DFT results

a single Ti adatom on α-cristobalite SiO2(101) with 4.9 single silanols per nm² (unreacted with the surface) was studied in r2SCAN+rVV10 (remark: this method missed its lab check), where its energy required to remove the adatom from the surface to vacuum as a free atom equals 0.95 eV.
Within r2SCAN+rVV10, a single W adatom on TiN(111), with a full layer of O in the places of the next N, and H on one O in three (unreacted with the surface) (remark: this method missed its lab check; rests on an intact structure that is metastable against reacting with the surface; an idealized termination) is found to have an energy required to remove the adatom from the surface to vacuum as a free atom of 2.52 eV.
one adsorbed Zn atom on an W(110) substrate (unreacted with the surface) was studied in RPBE (remark: the same calculation in r2SCAN+rVV10 missed its lab check), where its energy required to remove the adatom from the surface to vacuum as a free atom equals 1.13 eV.
an adsorbed Mo monomer on fully H-capped Si(111) (one H per topmost Si) (including any reaction with the surface) was studied in HSE06+D3(BJ)//r2SCAN+rVV10 (remark: the same calculation in r2SCAN+rVV10 missed its lab check; it reacts with the surface, and a lower structure may well be missing), where its energy required to remove the adatom from the surface to vacuum as a free atom equals 2.36 eV.